| Formula | System | Theory | Remark | Removal energy (at the easiest site found, with any ligands taken from the surface) [eV] |
|---|---|---|---|---|
| Ge(100)-(2×1) + 1 Cl per dimer atom + 0.8 O/nm² | removal of one surface atom as GeO(g), cell area 1.28 nm² | HSE06//r²SCAN+rVV10 | not checked against measurements; a rebuilt layer, which a real surface needn't reach; an upper bound | 3.61 |
| SrTiO3(001) (tetragonal, TiO2-terminated), bare before adsorption of 7.4 HF per nm² | removal of one surface atom as SrF2(g), cell area 1.21 nm² | rev-vdW-DF2//r²SCAN+rVV10 | not checked against measurements; a rebuilt layer, which a real surface needn't reach; an upper bound | 4.88 |
| O/ZrN(100) with 28.6 O atoms nm⁻² adsorbed on the originally clean surface | removal of one surface atom as Zr(g), cell area 0.84 nm² | rev-vdW-DF2//r²SCAN+rVV10 | not checked against measurements; a rebuilt layer, which a real surface needn't reach; an upper bound; the slab may be too thin | 14.68 |
| initially unpassivated silicon (111), 2×2 adatom model with rest atoms, after adsorbing 2.6 fluorine atoms per nm² | removal of one surface atom as SiF(g), cell area 1.53 nm² | rev-vdW-DF2//r²SCAN+rVV10 | not checked against measurements; a rebuilt layer, which a real surface needn't reach; an upper bound | 4.59 |